PBEsol gives the band of the O-H stretch of OH bonded to Hf (the 2nd highest in wavenumber of 3 such; one mode per cell) at the reacting site after the step O-Hf(NEtMe)(OH)2* + H2O → O-Hf(OH)3* + HNEtMe (earlier: Hf(NEtMe)4 binds at O-H and loses NEtMe as HNEtMe, then H2O replaces the grafted group's NEtMe with OH, releasing HNEtMe (twice)) on OH-terminated α-cristobalite SiO2(101) with 4.9 single Si-OH groups per nm² (supercell cross-section 1.6 nm²) (remark: such values missed their lab check in r2SCAN+rVV10; the product may have lower forms) a harmonic wavenumber of 3751 cm-1.